First-principles data

Cd14GeTe16 (space group Pmm2), Ag_i by r2SCAN+rVV10 (remark: may include the filling of a band) → binding energy of a single interstitial Ag atom -0.01 eV
Mg4In4SnTe12 (space group C2), Ag_i by r2SCAN+rVV10 (remark: may include the filling of a band) → binding energy of a single interstitial Ag atom 0.59 eV
V3S4 (space group P6_3/m), Ag_i by r2SCAN meta-GGA → binding energy of a single interstitial Ag atom -0.84 eV, volume occupied by a single inserted Ag atom 5.3 Å^3, change in the cell's net magnetic moment due to a single silver interstitial 0.96 Bohr magnetons
Mg14SiTe16 (space group Cmm2), Ag_i by r2SCAN+rVV10 (remark: in a cell of 31 atoms, may include the filling of a band) → binding energy of a single interstitial Ag atom -0.28 eV
Cd2In8SnSe3S13 (space group R3m), Ag_i by r2SCAN+rVV10 (remark: may include the filling of a band) → binding energy of a single interstitial Ag atom 0.06 eV
Hg2GeTe4 (space group I-4), Ag_i by r2SCAN+rVV10 (remark: sensitive to the k-mesh, may include the filling of a band) → binding energy of a single interstitial Ag atom -0.70 eV
Mg4In4SiTe12 (space group C2), Ag_i by r2SCAN+rVV10 (remark: may include the filling of a band) → binding energy of a single interstitial Ag atom 0.07 eV
In8Se7S5 (space group Imm2), interstitial Ag by r2SCAN+rVV10 (remark: may include the filling of a band) → binding energy of a single interstitial Ag atom 0.12 eV